Computed values

Task: estimate the DFT-r2SCAN result for an O atom (neighbours Ga at 1.82 Å (which has 4 O), Zn at 2.01 Å (4 O), In at 2.06 Å (4 O); 2.95 Å from the defect) at an O vacancy (charge +1; the missing O was bonded to 3 In and 1 Ga; nearest metals In at 2.1 Å, In at 2.2 Å, In at 2.3 Å, Ga at 2.3 Å and Ga at 3.3 Å) in InGaZnO4 with an amorphous structure (remark: a learned potential made the glass; it may ionize in a larger cell; this form is never the stable one in HSE06).
Answer: net s spin on the atom (in its PAW sphere) 0.004 electrons and net p spin on the atom (in its PAW sphere) 0.040 electrons